Computed values

HgBe3O4 in Cm was studied in r2SCAN+rVV10, where its net spin moment equals 0.00 μ_B/atom. Within r2SCAN+rVV10, BiSc3O6 in Pbcm is found to have a net spin moment of 0.00 μ_B/atom. GeTeSe4 in Cmcm, #63 was studied in r2SCAN+rVV10, where its net spin moment equals 0.00 μ_B/atom. MoCrNi6 in P4/mmm, #123 was studied in r²SCAN, where its net spin moment equals 0.00 μ_B/atom.